1. Si2GeSn (space group Pmm2), neutral Sn-on-Si antisite (site 2 of 4), 32-atom cell, from the pure elements: LDA formation energy 0.1 eV
2. Cs$_{2}$PoAt$_{6}$ (space group Fm$\bar{3}$m, #225), (111)-oriented surface, film 6.9 angstroms in thickness: HISS ionization energy 6.3 eV
3. Pb5Sn2S7 (space group P-1): PBEsol lattice constant a 5.876 Å, lattice constant b 7.169 Å, lattice constant c 9.246 Å, density 7.072 g/cm³, mean distance to the nearest neighbour 2.890 Å, shortest distance between two atoms 2.851 Å
4. Sr$_{2}$Ag$_{2}$Ga (space group C2/c, #15), (100)-oriented surface, film 20.0 angstroms in thickness: HSE06 (remark: doubtful: it includes the strain energy of another functional's geometry) surface energy 0.5 J/m²
5. KTlI$_{2}$ (space group C2/m, #12): r2SCAN volume 44 Å³ per atom
6. TiTa$_{2}$Mo (space group Immm, #71), (010)-oriented surface, film 4.6 angstroms in thickness: PBEsol surface energy 2.5 J/m²
7. VHf$_{3}$NbC$_{5}$ (space group Imm2, #44), (010)-oriented surface, film 6.7 angstroms in thickness: MGGAC work function 3.7 eV
8. Mn$_{2}$VPO$_{7}$ (space group Cm, #8): HSE06 calculated widest gap near the Fermi level 3.000 eV, calculated gap between filled and empty levels 3.000 eV, largest spin moment on one atom 4.382 μB
9. Pu$_{2}$Ni$_{2}$In (space group P4/mbm, #127), (100)-oriented surface, film 14.2 angstroms in thickness: LDA (remark: not the ground state; doubtful: it includes the strain energy of another functional's geometry) surface energy 1.6 J/m²
10. BaVNiAs$_{2}$ (space group I$\bar{4}$m2, #119), (100)-oriented surface, film 5.9 angstroms in thickness: PBEsol+DMFT largest lasting moment of a d shell in the paramagnet 2.055 μB, largest instantaneous moment of a d shell 2.617 μB
11. Pt$_{2}$Ag (space group P3, #143), neutral V$_{Ag}$ defect (next to 3 Ag and 9 Pt), cell size N$_{atoms}$ = 36: optB88-vdW density of states within about 0.4 eV of the Fermi level 0.895 states/eV per atom
12. Zr$_{2}$O (space group P4$_{2}$/mnm, #136), (001)-oriented surface, film 4.9 angstroms in thickness: LDA work function 3.6 eV
13. La$_{3}$YPt$_{8}$ (space group Cm, #8), Ca$_{La}$ defect (next to 4 La and 12 Pt), 1/9 substitution: PET-OMat-S (machine-learned potential) substitution energy 0.1 eV
14. Mg$_{2}$Zn$_{4}$Se$_{3}$Te$_{3}$ (space group Cm, #8), Sb$_{Te}$ defect (next to 4 Zn), 1/9 substitution: PBEsol (remark: doubtful) substitution energy 1.5 eV
15. LaPt4CuGa2 (space group R-3m), Zn substituting for Ga, 12.5% Zn: PBEsol density of states within about 0.4 eV of the Fermi level 0.430 states/eV per atom
16. ZrRhSn (space group P-62c), Pb substituting for Sn, 1 in 12: optB88-vdW density of states within about 0.4 eV of the Fermi level 0.425 states/eV per atom
17. Na$_{3}$B$_{20}$ (space group Cmmm, #65), neutral V$_{B}$ defect (site 2 of 6), boron-rich, 46 atoms/cell: PBEsol formation energy 3.8 eV
18. MoAl4 (space group I4/m), (100) surface, 6.5 Å film: r2SCAN density of states within about 0.2 eV of the Fermi level 0.546 states/eV per atom
19. TiNi4Cu (space group F-43m): HISS density of states within about 0.4 eV of the Fermi level 0.394 states/eV per atom
20. Ru2CoNi3 (space group P3m1), (11-20) surface, 5.2 Å film: r2SCAN density of states within about 0.2 eV of the Fermi level 1.202 states/eV per atom, spin polarisation near the Fermi level -30.82 %, largest spin moment on one atom 2.075 μB
21. TaTi$_{5}$ (space group P6/mmm, #191): PBEsol volume 17 Å³ per atom
22. AsNbO4 (space group P-1), sheet, 2 layers: rVV10 electron effective mass 3.11 electron masses
23. ordered Ge$_{3.5}$Si$_{3.5}$C (space group Cm, #8), neutral V$_{Ge}$ defect (site 3 of 7), 32-site supercell, all Δμ = 0 relative to the elemental phases: r2SCAN (remark: doubtful: a label or description may not fit the structure that was computed) formation energy 1.7 eV
24. Ga$_{5}$SbAs$_{2}$Se$_{3}$ (space group Pmm2, #25): LDA (remark: doubtful: the gap is so narrow that the bands may be crossed or inverted) calculated band gap 0.1 eV
25. Ti4VGe3 (space group C2/c), Mn substituting for V, 1 in 4: PBEsol density of states within about 0.4 eV of the Fermi level 0.854 states/eV per atom
26. ordered GaP$_{0.75}$As$_{0.25}$ (space group R3m, #160), neutral V$_{Ga}$ defect (site 5 of 8), 48-site supercell, all Δμ = 0 relative to the elemental phases: PBEsol (remark: doubtful) formation energy 4.3 eV
27. MgPbF6 (space group R-3), Sn substituting for Pb, 1 in 4: r²SCAN+rVV10 calculated widest gap near the Fermi level 4.196 eV, calculated gap between filled and empty levels 4.196 eV
28. Ca$_{3}$Hf$_{2}$TaN$_{6}$ (space group C2/m, #12), (100)-oriented surface, film 20.8 angstroms in thickness: PBEsol density of states within about 0.2 eV of the Fermi level 0.156 states/eV per atom
29. La$_{3}$Pt$_{2}$NiZn$_{3}$ (space group P$\bar{6}$2m, #189), neutral Pt$_{Zn}$ defect, 27-site supercell, all Δμ = 0 relative to the elemental phases: HSE06 (remark: doubtful: it includes the strain energy of another functional's geometry) formation energy -1.0 eV
30. Pt$_{2}$NiZn (space group I4/mmm, #139), (100)-oriented surface, film 3.9 angstroms in thickness: PBEsol+DMFT largest lasting moment of a d shell in the paramagnet 0.503 μB, largest instantaneous moment of a d shell 1.059 μB, mass enhancement of the quasiparticles 1.758
31. Ta$_{4}$MoVC$_{6}$ (space group C2/m, #12): r2SCAN lattice constant a 10.34 Å, lattice constant b 3.111 Å, lattice constant c 8.814 Å, density 12.21 g/cm³, mean distance to the nearest neighbour 2.184 Å, β of the conventional cell 115.2 °
32. YNiAu (space group P2$_{1}$/c, #14), (001)-oriented surface, film 3.4 angstroms in thickness: r2SCAN mean distance to the nearest neighbour 2.546 Å, distance between the film's outermost nuclei 2.328 Å, shortest distance between two atoms 2.348 Å